| Crystal | Theory | Remark | Acceptor transition level relative to the VBM [eV] |
|---|---|---|---|
| AlN, doped with 10^19 cm⁻³ Mg, grown at 700 °C with anion share 1 and 10^0 bar of hydrogen | VASP (PBEsol) | hydrogen from H2 or its compound with the anion, whichever gives it the lower chemical potential | 0.253 |